Simulation summary

BiSbTe3 (P2_1/m, No. 11); PET-OMAD-S (machine-learned potential); V/N 34.5 Å³/atom
MoSnPb (Ima2, No. 46); LDA; V/N 20.6 Å³/atom
VMo (Cmmm, No. 65); r2SCAN; V/N 14.4 Å³/atom
TiIrCo2 (P4/mmm, No. 123); rMS-RPBEl; V/N 12.3 Å³/atom
ZnHg3Te4 (P-43m); PET-MAD-S 1.6 (machine-learned potential); V/N 33.6 Å³/atom
Ga4GeBi2Se (I-42m, No. 121); PBEsol; V/N 27.6 Å³/atom
ordered Sn0.25Ge0.75 (R-3m, No. 166), uniaxial strain ∥ [11-20]: +1%; SevenNet-l3i5 (machine-learned potential); V/N 26.6 Å³/atom
MgTiAuLi (F-43m, No. 216); rVV10; V/N 16.7 Å³/atom
ordered Sn0.25Ge0.125Si0.625 (Cmm2, No. 35); LDA; V/N 22.8 Å³/atom
AuCuAl2Se4 (I-4); r2SCAN; V/N 22.9 Å³/atom
ZrCu4Al (F-43m, No. 216); r2SCAN; V/N 13.8 Å³/atom
ZrWPtS6 (P3m1); r2SCAN+rVV10; V/N 19.9 Å³/atom
GaAlS2Se (Cm, No. 8); SG4; V/N 22.3 Å³/atom
InGa5P3Sb3 (P3m1), -2% biaxial strain in the (11-20) plane; r2SCAN; V/N 24.7 Å³/atom
Nb4B2SnTe (P-6m2, No. 187); MACE-MPA-0 (machine-learned potential); V/N 16.4 Å³/atom
In2Ga2PSb3 (P3m1, No. 156), uniaxial strain ∥ [0001]: +1.6%; PET-OMAD-S (machine-learned potential); V/N 29.5 Å³/atom